Crystal; Space group; Case; Method; Remark; Electron effective mass [electron masses]; experiment
WMoS₆; P2₁; -; r²SCAN; -; 0.73; -
gold monochloride; -; sheet, under an in-plane biaxial strain of +0.5%; PBE+D3; -; 2.57; -
CuNbO₃; R-3; -; mBJ; doubtful; 3.05; -
KNa₂AuO₂; I4mm; -; r²SCAN; -; 1.02; -
BeCd3S2Se2; P3m1; +0.5% biaxial strain in the (11-20) plane; GGA-PBEsol; -; 0.12; -
RbMg₂AsSe; I-4m2; keeping the RbCd₂AsSe lattice; BLYP; -; 0.12; -
ZnSn₃O₄; I4mm; uniaxially strained by +1% along [001]; PBE+U+D3(BJ)-ATM; -; 0.36; -
half-Heusler ScPdSb; F-43m; -; r²SCAN; -; 0.81; -
In₂SeS; -; sheet; LDA; -; 0.20; -
Ga5AlN6; Cm; +4.5% biaxial strain in the (100) plane, other dimensions held; GGA-PBE; -; 0.14; -
Ge₃Si₃N₈; P31c; +1% isotropic strain within the (0001) plane; GLLB-SC; -; 0.37; -
Na3SbS3; R3c; at 4 GPa; GGA-PBEsol; doubtful; 0.78; -
HfZrS₄; P-3m1; [1-100] axis strained by -2.4%, remaining dimensions unchanged; LDA; -; 0.46; -
HfO2; P42/nmc; -1.5% biaxial strain in the (001) plane, other dimensions held; GGA-PBEsol; -; 0.81; -
MgBeZn₂S₄; R3m; uniaxially strained by +1.2% along [1-100]; GGA-PBEsol; -; 0.22; -
K₃TaNb₂O₉; Cm; +3% isotropic strain within the (001) plane; r²SCAN; -; 0.57; -
Ag₂ClI; R-3m; -; r²SCAN; -; 0.23; -
LaScSb₂O₆; R3m; -; LDA; -; 0.70; -
MgHg2BeS4; P3m1; -; GGA-PBEsol; doubtful: the gap is so narrow that the bands may be inverted; 0.10; -
BaAl₂TiO₆; P4/mmm; keeping the BaAl₂HfO₆ lattice; rSCAN; -; 1.07; -
SnGeSi4N8; Pm; +2.4% biaxial strain in the (001) plane, other dimensions held; GFN1-xTB (tight binding); -; 1.28; -
clinopyroxene magnesium metagermanate; C2/c; uniaxially strained by +4.5% along [001]; revPBE; -; 0.35; -
TaNbO5; Pmc21; -1.5% biaxial strain in the (010) plane; RPBE; -; 0.78; -
Bi₅SbSeTe₈; -; sheet; revPBE+D3(BJ); -; 0.10; -
SrBaTi2O6; P4/mmm; -; r²SCAN; -; 0.61; -
Tl₂Y₂S₃O; Pm; -; GGA-PBE; doubtful; 0.67; -
GaP; R-3m; -; mBJ; -; 0.32; GaP (F-43m): electron mass = 0.25 m_e (n-type, cyclotron mass, B along [100], pulsed-field cyclotron resonance)
Ga₆AlP₃As₄; R3m; +2% isotropic strain within the (0001) plane; RPBE; -; 0.19; -
Mg6SSe3Te2; P3m1; -; r²SCAN; -; 0.24; -
octalithium plumbate; R-3; [0001] axis strained by +1.6%, remaining dimensions unchanged; WC; -; 0.61; -
Mg₂AsI; R3m; -; LDA; -; 0.14; -
Ga2AlAs3; Imm2; -; GGA-PBE; -; 0.04; -